Simulation summary

rev-vdW-DF2 predicts that substitutional Cl at one S site next to a vacant S site in the same S plane of freestanding single-layer 2H-WS2 (remark: such values missed their lab check) has a trap level Et − Ev (+/0) of 0.73 eV, a donor ionization energy (+/0) of 1.14 eV, a CTL (+1/0) w.r.t. vacuum of -5.20 eV, an acceptor ionization energy (0/-) of 1.68 eV, a trap depth Ec − Et (0/-) of 0.18 eV and a CTL (0/-1) w.r.t. vacuum of -4.25 eV.